r2SCAN gives Ca2AuO2Br (R-3m, #166) (remark: doubtful) a harmonic mean of the directional hole effective masses of 7.324 mₑ.
rev-vdW-DF2 gives ZrSn4S10 (C2/m, #12) a harmonic mean of the directional hole effective masses of 0.591 mₑ.
PBEsol gives Li3ClI2 (Imm2, #44) a harmonic mean of the directional hole effective masses of 1.050 mₑ, an isotropic shear modulus μ (Hill approximation) of 5.90 GPa, a Young's modulus (Voigt–Reuss–Hill average) of 16.00 GPa, a VRH Poisson's ratio of 0.356 and a longitudinal acoustic velocity (polycrystalline average) of 2.904 km/s.
r2SCAN gives YSc2Al2N5 (C2/m, #12) a harmonic mean of the directional hole effective masses of 0.477 mₑ.
PBEsol gives InGaS2 (C2/c) (remark: doubtful: the gap is so narrow that the bands may be inverted) a harmonic mean of the directional hole effective masses of 0.437 mₑ.
optB88-vdW gives Rb2AuCl (R-3m) a harmonic mean of the directional hole effective masses of 2.929 mₑ.
PBEsol predicts that Ba3CaAu2O4Cl2 (Pm, #6) (remark: doubtful) has a harmonic mean of the directional hole effective masses of 4.055 mₑ.
HSE06 predicts that a sheet of Sn2NiF6 (P-3, #147) (1 monolayer) has a harmonic mean of the directional hole effective masses of 4.641 mₑ and a highest spin magnetic moment among all atomic sites of 1.796 Bohr magnetons.